First-principles data

aqueous [Ta(C3H2O4)(C3H3O4)(OH)2(H2O)] complex, distorted octahedral, singlet, ligand bound by 3 carboxyl O, protonated at carboxyl O; ligand, in any protonation state: malonate / ωB97M-V/SMD//B3LYP-D4 with no outer waters / Wiberg bond order, Ta–carboxyl O (minimum): 0.60 / maximum Ta–O(carboxyl) Wiberg bond index (WBI): 0.67 / tantalum–hydroxo Wiberg bond order (WBO): 1.06 / Ta–OH₂ bond order (Wiberg): 0.30